Simulation summary

We ran RPBE on rescaled r2SCAN geometries on cleavage along a (0001) plane doped with Ta at Ru sites in Ru (P6<sub>3</sub>/mmc, no. 194) (Ta areal density 3.95 nm⁻², i.e. 1 per 4 in-plane primitive cells, uncharged cell, interlayer spacing 2.13 Å at the cut) (remark: not checked against measurements) and found that its rigid ΔW<sub>sep</sub> per Ta atom (doped minus pure crystal) is 0.01 eV, its maximum traction under rigid separation (estimated at the r2SCAN peak-traction opening) is 34.4 GPa and its estimated change in peak cohesive stress (σ<sub>max</sub> − σ<sub>max</sub>,pure)/σ<sub>max</sub>,pure at the r2SCAN peak-traction opening is -1.5 %.